First-principles data

trigonal GaAlAs2 (P3m1)
functional: GGA-PBE
elastic modulus C33: 140.4 GPa
elastic modulus C44: 31.96 GPa

NbMo3S8 (P-6m2), -1.5% uniaxial strain along [0001]
functional: GFN1-xTB (tight binding)
remark: doubtful: it relaxed to a cell whose proportions differ from the given one's by over 8%
mean atomic volume: 17 A^3/atom

WGeSi (Cm), -1.5% uniaxial strain along [010]
functional: SevenNet-l3i5 (machine-learned potential)
energy difference ΔE with respect to the unstrained lattice: 1.395 meV atom⁻¹
uniaxial stress (+ tensile, − compressive): -1.975 GPa

CoTi (Pm-3m), on the lattice of CoFe
functional: r²SCAN+rVV10
Fermi-surface average of vF: 4.680 10⁵ m/s

YInGa4N6 (Cm), +1.2% biaxial strain in the (010) plane
functional: GGA-PBE
energy difference ΔE with respect to the unstrained lattice: 2.889 meV atom⁻¹
half-trace of the in-plane stress tensor (compression negative): 2.994 GPa

orthorhombic perovskite LaCrO3, collinear AFM, moments changing sign from one (110) plane to the next
functional: r²SCAN+rVV10
remark: doubtful: it includes the strain energy of another functional's geometry
energy difference ΔE relative to the ferromagnetically initialised solution: -95.51 meV per Cr atom

monoclinic TiGe2O6 (C2)
functional: HSE03
theoretical E_gap: 5.7 eV

GeSi2C3 (P3m1)
functional: r²SCAN+rVV10
remark: doubtful: it includes the strain energy of another functional's geometry
ΔEf: 0.6 eV/atom

rhombohedral NaAu4Sb2 (R-3m), constrained to the NaPt4Sb2 lattice
functional: r²SCAN
remark: doubtful
average DOS within approximately ±0.2 eV of the Fermi level: 0.260 states/eV per atom

orthorhombic Mg2Zn3O5 (Imm2), +1.2% (010) biaxial strain
functional: GGA-PBEsol
longest Zn bond length in the first coordination shell: 1.992 Å
lattice strain Δd/d0 of the (010) planes: -1.067 %

PbGe7 (P3m1), +1.2% uniaxial strain along [1-100]
functional: GFN1-xTB (tight binding)
average DOS within approximately ±0.2 eV of the Fermi level: 0.111 states/eV per atom
energy difference ΔE with respect to the unstrained lattice: 0.591 meV atom⁻¹
uniaxial stress (+ tensile, − compressive): 0.680 GPa

trigonal C5Si7 (P3m1), applied [1-100]–[0001] shear of +3.6%
functional: Tersoff (force field)
energy difference ΔE with respect to the unstrained lattice: -92.71 meV atom⁻¹
σ_shear: 4.059 GPa

cubic PtGe (F-43m)
functional: GGA-PBE
average DOS within approximately ±0.2 eV of the Fermi level: 0.440 states/eV per atom
Fermi-surface average of vF: 9.110 10⁵ m/s
E − E(Pnma): 271.7 meV atom⁻¹

trigonal Ga5AlSb6 (P31m)
functional: GGA-PBEsol
remark: doubtful: the gap is so narrow that the bands may be crossed or inverted
theoretical E_gap: 0.1 eV

CsCl-type CuZr, under uniaxial strain of -1% in the [110] direction
functional: revPBE
average DOS within approximately ±0.2 eV of the Fermi level: 1.392 states/eV per atom
Fermi-surface average of vF: 2.942 10⁵ m/s

Hg2SeTe (P3m1), on the lattice of Cd2SeTe
functional: GGA-PBE
average nearest-neighbor distance: 2.736 Å
⟨dNN⟩ (Hg site, 4-fold coordination): 2.782 Å